Calculated properties

| Crystal | Space group | System | Theory | Remark | Result |
|---|---|---|---|---|---|
| polar orthorhombic (Pca21) HfO2 with Bi on 12.5% of the cation sites and compensating vacancies on 3.12% of the O sites | - | stress-free, one quasi-random Hf28Bi4O62 cell, single domain, axis 1 the long one and 3 along the polarization as counted from fluorite | r²SCAN+rVV10 | not checked against measurements | elastic stiffness C11 302 GPa; elastic stiffness C22 339 GPa; elastic stiffness C33 339 GPa; elastic stiffness C23 120 GPa; elastic stiffness C13 95 GPa; elastic stiffness C12 127 GPa |
| ScRh6P4 | P-6 | r2SCAN structure | r²SCAN + SOC + Boltzmann transport with a constant relaxation time | the same calculation in r2SCAN missed its lab check on Hall coefficients for a constant mean free path; so anisotropic that a polycrystal's value can lie far from the mean | ordinary R_H at 295 K (H ∥ a, low-field limit, negative if electron-like) -9.15 ×10⁻¹⁰ m³/C; low-field ordinary Hall coefficient R_H at 295 K for B ∥ c -5.21 ×10⁻¹⁰ m³/C; ordinary Hall coefficient R_0 in the weak-field limit at 295 K, averaged over directions (negative for electron-like carriers) -7.84 ×10⁻¹⁰ m³/C |
| Zn-Ti co-doped wurtzite AlN with 25% Zn and 25% Ti on the cation sites | - | stress-free, one quasi-random Al24Zn12Ti12N48 cell | r²SCAN | the same calculation in r2SCAN+rVV10 missed its lab check | high-frequency dielectric constant perpendicular to the c axis 5.79; out-of-plane optical dielectric constant (parallel to c) 6.07 |
| amorphous InGaZnO4 (cooled at 3 K/ps) | - | Ga atom (with a share of the trapped electrons; neighbours O at 1.88 and 1.88 Å; nearest metal Zn at 2.49 Å; 1.68 Å from the defect) at an O vacancy (charge 0; the missing O was bonded to 1 In, 1 Ga and 2 Zn; nearest metals Ga at 1.7 Å, Zn at 1.7 Å, In at 2.6 Å, Zn at 2.8 Å and Ga at 3.7 Å) | HSE06 on r²SCAN geometries | such values missed their lab check; a learned potential made the glass | ⁷¹Ga quadrupole coupling constant (C_Q) 49.6 MHz; electric field gradient asymmetry parameter 0.67 |
| Ga dangling bond (backed by three N) with added H near the interface of Al2O3 on Al0.25Ga0.75N(0001) | - | 0.8 Å into the Al0.25Ga0.75N from interface 1, the Ga face, (0001), of Al0.25Ga0.75N against Al2O3 | r²SCAN | one site in one model; shallow levels aren't counted; a lower structure may be missing; the passivant doesn't stay bonded at the defect; the defect moves or rebonds away from this site | charge state with minimum formation energy at the Al0.25Ga0.75N VBM 2 e; lowest-energy charge state with the Fermi level at the Al0.25Ga0.75N CBM 0.00 e |
| clean (0001) surface of ruthenium | - | tricarbonyl(trimethylenemethane)ruthenium adsorbed on a full inhibitor layer of pivalic acid (bound by tBuCOOH → C5H9O2* + ½ H2; 3.8 per nm²), less one molecule per cell,, 1.57 nm² cell | transition-state theory on optB88-vdW//r²SCAN+rVV10 | not checked against measurements; it binds more strongly between the inhibitors; with estimated vibrations | log10 k_des (k_des in s⁻¹) for desorption of the intact molecule at 150 °C 10.6; log10 k_des (k_des in s⁻¹) for desorption of the intact molecule at 250 °C 11.9; log10 k_des (k_des in s⁻¹) for desorption of the intact molecule at 350 °C 12.8 |
| cleavage of fluorine from surface-bound CF3CCHC(CF2)O, with CF2CCHC(CF2)O and F both staying adsorbed, on θ-CuAl2(001) terminated by aluminum | - | - | r²SCAN+rVV10//rev-vdW-DF2 | not checked against measurements | ΔE_rxn (species adsorbed separately) -1.03 eV |
| Pt(MeCp)Me3 adsorbed on Ir(111), with a quarter layer of O in fcc hollows (2×2) | - | coverage 0.98 per nm², intact | rev-vdW-DF2 | not checked against measurements | binding energy to the surface (negative if bound) -1.20 eV |
| β-Si3N4(0001) surface with 6.0 NH2 groups and 6.0 NH groups per nm² | - | etch step (*N)2(*NH)SiCl + H2O(g) → (*N)2SiCl(OH)···*NH2 (H2O adding across the Si-N back bond (to *NH)), 1.50 nm² cell | RPBE//r²SCAN+rVV10 | not checked against measurements; other bonds change too; the product isn't quite the equation's | reaction energy from separated reactants to product -0.52 eV |
| the gas-phase dissociative ionization e⁻ + nHexNH2 → CH3CH2CH2CH2CH2CHNH2 + H⁺ + 2 e⁻ | - | parent molecule: hexylamine | ωB97M-V//ωB97X-D3(BJ) | - | 0 K thermochemical threshold energy 17.31 eV |
| bare Ag(111) | - | ordered monolayer of the thiol C6H5F9S (R-SH → RS* + ½ H2, R = 1H,1H,2H,2H-perfluorohexyl), 2.32 molecules per nm², 1 per cell | BEEF-vdW on rev-vdW-DF2 geometries | not checked against measurements; without the metal adatoms that real thiolates bind | grafting energy per molecule from the vapour onto the ungrafted surface (favourable when negative) -0.80 eV |
| pristine molybdenum (110) substrate | - | Cl atom (in Cl4W; bonded to W, and to 3 Mo of the surface) of the adsorbed product of the step WCl5 → WCl4* + Cl*, coverage 0.89 per nm² | RPBE ΔSCF on r²SCAN+rVV10 geometries | not checked against measurements; the product may have lower forms | BE(Cl 2p3/2) + Φ(adsorbate-free surface) − BE(Cl 2p3/2, Cl bonded to H in HCl gas) -3.41 eV |
| the gas-phase ion-pair formation e⁻ + SiH3(CH2tBu) → SiH3⁻ + CH2tBu⁺ (rearranged) + e⁻ | - | - | ωB97M-V//ωB97X-D3(BJ) | not checked against measurements | 0 K thermochemical threshold energy 8.60 eV |
| amorphous In-Ga-Zn oxide (In:Ga:Zn = 1:4:1) | - | O vacancy (charge +1; the missing O was bonded to 1 In and 2 Ga; nearest metals Ga at 1.7 Å, Ga at 2.2 Å, In at 2.5 Å, Ga at 3.1 Å and Ga at 3.4 Å) | HSE | not checked against measurements; a learned potential made the glass | energy relative to the average of the states with one more and one fewer electron (positive means this form is never stable) 1.00 eV |
| atomic Si adsorbed on Al-terminated γ-TiAl(110) | - | - | optB88-vdW//rev-vdW-DF2 | the same calculation in rev-vdW-DF2 missed its lab check | E_f (vs. SiH4(g), H2(g)) -0.11 eV |
| amorphous Ga2O3 | - | Ga atom (neighbours O at 1.87, 1.88, 1.89 and 2.28 Å; H at 1.69 Å; nearest metal Ga at 2.83 Å; 1.69 Å from the defect) at an O vacancy holding one H (charge 0; as H on metal; the missing O was bonded to 3 Ga; nearest metals Ga at 1.7 Å, Ga at 2.0 Å, Ga at 2.2 Å, Ga at 3.0 Å and Ga at 3.4 Å) | r²SCAN | not checked against measurements; a learned potential made the glass; this method's Ga and In couplings were 30 to 70% too small in two measured radicals; the isotropic part lacks core polarization; this form is never the stable one in HSE06 | isotropic ⁶⁹Ga hyperfine interaction A_iso 754 MHz; smallest-magnitude principal value of the ⁶⁹Ga hyperfine tensor 727 MHz; principal ⁶⁹Ga HFCC (middle in magnitude) 730 MHz; largest-magnitude ⁶⁹Ga A-tensor principal component 806 MHz |
| reaction Ti(CH3CH(CH3)O)4* → Ti(CH3CH(CH3)O)3(CH3C(CH3)O)* + H* on Si-terminated C49-TiSi2(021) (axes a < c < b) | - | - | RPBE//rev-vdW-DF2 | - | transition-state energy relative to the gas-phase reactant 2.18 eV |
| Si2Zr | Cmcm, #63 | 0.2 at.% excess Zr | PBEsol + dilute-defect thermodynamics | the same calculation in r2SCAN missed its lab check on diffusion in compounds | effective activation energy for diffusion via Si vacancies along the b axis at 300 °C (formation + migration) 1.81 eV; E_a^eff (Si_i, b axis, 300 °C), formation + migration 5.25 eV |
| formation of the NiO⁺/OH⁻ ion pair in electron collisions with free NiO(OH) molecules | - | - | r²SCAN-D4//ωB97X-D3(BJ) | not checked against measurements | 0 K thermochemical threshold energy 11.20 eV |
| RP-phase Sr2TiO4 | - | (001) film at -3% biaxial strain, space group Cmce | GGA-PBEsol | not checked against measurements | frequency of the lowest optical mode at Γ in the 28-atom cell without LO-TO splitting 74 cm-1; max. optical phonon freq. at Γ (28-atom cell, no NAC) 886 cm-1 |
| AlN(10-10) (clean surface) | - | Mo atom (in ClMoO2; bonded to 2 O and Cl, and to 2 N of the surface) of reacted MoO2Cl2 (split into ClMoO2 (on Al and N) and Cl (on Al)), coverage 1.08 per nm² | PBEsol ΔSCF on r²SCAN+rVV10 geometries | its lab check passed, but had no case like this; its calibration, in a metal, may not carry over; other products may be lower; less sure, as electrons probably drifted into a level that the hole pulls down; functionals disagree widely; less sure for a transition metal in a compound | Mo 3d5/2 XPS binding energy referred to the vacuum level of the surface before adsorption and calibrated to a single measured peak 235.91 eV |
| In-Ga-Zn oxide (amorphous, 1:1:4 metal atomic ratio) | - | In atom (neighbours O at 2.09, 2.11, 2.11, 2.16 and 2.22 Å; nearest metal Zn at 2.96 Å; 4.81 Å from the defect) at an O vacancy holding one H (charge 0; as H on metal; the missing O was bonded to 1 Ga and 2 Zn; nearest metals Ga at 1.8 Å, Zn at 1.9 Å, Zn at 2.1 Å, Zn at 3.2 Å and Zn at 3.2 Å) | r²SCAN | a learned potential made the glass; this form is never the stable one in HSE06 | N_s↑ − N_s↓ in the atom's PAW sphere 0.003 electrons; p contribution to the atom's net spin in its projector augmented-wave (PAW) sphere 0.002 electrons; atomic d spin population ρ_d within the PAW radius 0.001 electrons |
| gaseous AlMe(OiPr)⁺ | - | singlet, cation of: isopropoxo(methyl)aluminium | ωB97X-D3(BJ) | - | zero-point energy 3.689 eV |
| H-terminated GaN(0001)-(2×2) with N adatoms | - | reaction H(g) + H* → H2(g) (abstraction by a radical) at a surface N adatom, 1.05 nm² cell | transition-state theory on rev-vdW-DF2//r²SCAN+rVV10 | r2SCAN+rVV10 missed its lab check on barriers | log10 r (r in s⁻¹ per free site), from the gas phase at 1 Torr and 700 °C 5.3; log10 r (r in s⁻¹ per free site), from the gas phase at 1 Torr and 900 °C 5.4; log10 r (r in s⁻¹ per free site), from the gas phase at 1 Torr and 1100 °C 5.4 |
| amorphous In-Ga-Zn oxide (In:Ga:Zn = 4:2:3) | - | O atom (bonded to 3 In and 1 Zn; 3.33 Å from the defect) at interstitial H (charge -1; as a hydroxyl; nearest metals Ga at 2.4 Å, Zn at 2.6 Å, Zn at 2.8 Å, In at 2.9 Å and Ga at 3.0 Å) | HSE06 on r²SCAN geometries | such values missed their lab check; a learned potential made the glass; metals trap two of the electrons, and in HSE06 such forms are almost never as stable as charge +1 | nuclear quadrupole coupling constant C_Q of ¹⁷O -2.03 MHz |
| Ir_3 on Si(111):CH3, one CH3 per outermost Si atom | - | lowest heaped or upright form | r²SCAN+rVV10 | - | shortest Ir-Ir bond length in the cluster 2.35 Å; minimum distance to surface H atoms 1.81 Å; overall charge state of the cluster from Bader charge analysis -0.05 e; cluster-projected net spin moment, Hirshfeld scheme 3.0 Bohr magnetons; binding energy of the cluster to the surface, relative to the free cluster in the same frozen geometry (positive if bound) 1.54 eV |
| CsCl-type RuAl Σ5(310)[001] STGB decorated with F interstitials | - | 1.18 solute atoms per nm² | LAK + Landauer transport | the same calculation in r2SCAN missed its lab check on pure metals' clean boundaries; may not be converged | ΔRA relative to the clean boundary 0.050 fΩ m²; specific resistance (resistance × area) 2.62 fΩ m²; electron reflection coefficient R (mean) 77.3 %; areal Landauer conductance 0.2950 ×10¹⁵ S/m² |
| RP-phase Sr2HfO4 | - | (001) film at +2% biaxial strain, space group P42/ncm, the ideal Ruddlesden-Popper cell's axes a ≤ b | DFT-LDA | not checked against measurements | cell length a 4.159 Å; b-axis lattice constant 4.159 Å; unit cell parameter c 12.121 Å; cell volume divided by the number of formula units 104.82 Å3; ⟨B–X–B⟩ angle (B = octahedral cation, X = bridging anion) 170.0 degrees |
| HfO2:Si (Pca2₁, Si on 6.25% of cation sites) | - | (001) film at -3% biaxial strain, one quasi-random Hf30Si2O64 cell, uniform polarization reversal with oxygen crossing the cation planes, through Pbcm | HSE06 on r²SCAN+rVV10 geometries | not checked against measurements | ferroelectric switching barrier 163.1 meV per formula unit |
| a free-standing (011) film of 8 cation layers cut from antipolar orthorhombic (Pbca) HfO2 | - | indexed on a 10.0 × 5.2 × 5.0 Å cell, bare | r²SCAN on r²SCAN+rVV10 geometries | not checked against measurements | surface energy σ (mean of both faces) 1.92 J m-2; ΔE vs. bulk monoclinic (P21/c) 585.9 meV per cation; parent bulk phase energy with the monoclinic (P21/c) bulk set to zero 44.1 meV per cation; absolute vacuum-level difference between the two surfaces 0.00 eV |
| gas-phase dissociative electron attachment e⁻ + CrO2H(OiPr) → CrO2(OiPr)⁻ + H | - | - | ωB97M-V//ωB97X-D3(BJ) | not checked against measurements; the double hybrid and the other functionals disagree | 0 K thermochemical threshold energy -0.52 eV |
| Al5Mo | R-3c, #167 | Mo_Al–V_Al defect complex | r²SCAN + transition-state theory with r²SCAN vibrations | this method missed its lab check on diffusion in compounds | log10 of the defect diffusivity in the basal plane in cm²/s at 300 °C -17.3 |